Simulation summary

Q: What does HSE06+D3 give for C6F8O4 (P-1, #2) (+3% uniaxial strain along [100], other dimensions held)?
A: The mean nearest-neighbour (NN) spacing is 1.302 Å, the shortest O nearest-neighbour distance is 1.195 Å and the distance from oxygen to the furthest atom in its first coordination sphere is 1.382 Å.

Q: What does DFT (PBEsol) give for FeCuGe (Cmcm) (on the lattice of FeCuSi)?
A: The mean nearest-neighbour (NN) spacing is 2.342 Å and the ⟨d_NN⟩ (Ge site, 11-fold coordination) is 2.484 Å.

Task: estimate the r2SCAN meta-GGA result for Ga3Al2N3As2 (Cm, #8) (on the lattice of Ga3Al2N3P2).
Answer: mean nearest-neighbour (NN) spacing 2.012 Å and ⟨d_NN⟩ (As site, 4-fold coordination) 2.335 Å

Q: What does r2SCAN meta-GGA give for Ta5AlC2 (P-6m2, #187) (on the lattice of Hf5AlC2)?
A: The mean nearest-neighbour (NN) spacing is 2.469 Å and the d_avg (Ta site to first-shell neighbours) is 2.743 Å.

Q: What does r2SCAN meta-GGA give for Zr2CoNiSi2 (C2/m, #12) (+1.5% uniaxial strain along [100], other dimensions held)?
A: The mean nearest-neighbour (NN) spacing is 2.474 Å, the shortest Co nearest-neighbour distance is 2.325 Å and the distance from cobalt to the furthest atom in its first coordination sphere is 2.544 Å.

Task: estimate the HSE06 hybrid DFT result for K2Sn4SeS7 (P1, #1) (+3% biaxial strain in the (010) plane, other dimensions held).
Answer: mean nearest-neighbour (NN) spacing 2.529 Å, shortest K nearest-neighbour distance 3.263 Å and distance from potassium to the furthest atom in its first coordination sphere 4.129 Å

Q: What does r2SCAN meta-GGA give for Nb3MoC4 (I4/mmm, #139) (on the lattice of Zr3MoC4)?
A: The mean nearest-neighbour (NN) spacing is 2.301 Å and the ⟨d_NN⟩ (Nb site, 6-fold coordination) is 2.304 Å.

Task: estimate the r2SCAN meta-GGA result for L10 VRh (+1.12% shear strain between [110] and [001]).
Answer: mean nearest-neighbour (NN) spacing 2.627 Å, shortest Rh nearest-neighbour distance 2.627 Å and distance from rhodium to the furthest atom in its first coordination sphere 2.719 Å

Task: estimate the DFT (PBEsol) result for Mn2HgC (R-3m, #166) (spins 120° spiral).
Answer: mean nearest-neighbour (NN) spacing 2.179 Å

Q: What does r2SCAN meta-GGA give for Ti2BN (Cmcm) (+3% uniaxial strain along [010], other dimensions held)?
A: The mean nearest-neighbour (NN) spacing is 1.984 Å, the shortest Ti nearest-neighbour distance is 2.052 Å and the distance from titanium to the furthest atom in its first coordination sphere is 2.179 Å.

Task: estimate the r2SCAN meta-GGA result for Ta4Mo3W (P4/mmm, #123) (on the lattice of Ta4Nb3W).
Answer: mean nearest-neighbour (NN) spacing 2.843 Å and ⟨d_NN⟩ (Mo site, 8-fold coordination) 2.844 Å

Task: estimate the r2SCAN meta-GGA result for Co5Ru4 (I4/mmm) (on the lattice of Co5Pt4).
Answer: mean nearest-neighbour (NN) spacing 2.595 Å and ⟨d_NN⟩ (Ru site, 12-fold coordination) 2.649 Å